Calculated properties

According to HSE06 ΔSCF on r2SCAN+rVV10 geometries, an N atom (in C12H34N4Zr; bonded to H, 2 C and Zr; donating an H bond to O) of reacted Zr(NEtMe)4 (turned into C12H34N4Zr (with H2 from the slab, on O)) on amorphous SiO2 with 4.1 OH per nm² (coverage 0.69 per nm²) (remark: its lab check passed, but had no case like this; one small patch, and a learned potential made the glass; the surface is metastable, as it has a lower form; other products may be lower) has a core-level N 1s binding energy (from the vacuum level of the adsorbate-free surface, calibrated to one measured line) of 405.22 eV.